Simulation summary

1. orthorhombic La2Ir2Zn (space group No. 71): GGA-PBEsol electronic density of states near the Fermi level (within about 0.2 eV) 0.697 states/eV per atom, Hill shear modulus 22.18 GPa, Young's modulus (Voigt–Reuss–Hill average) 62.48 GPa, direction-averaged Drude plasma frequency 4.331 eV, directionally averaged resistivity–mean free path product 13.00 10⁻¹⁶ Ω m², ν_VRH 0.408